DFT results

HSE gives a (001)-oriented surface of intermetallic Ag4Cu [C2/m] (11.4 Å film) (remark: doubtful: the k-mesh, or the interpolation on it, may be too coarse) a workfunction of 4.1 eV.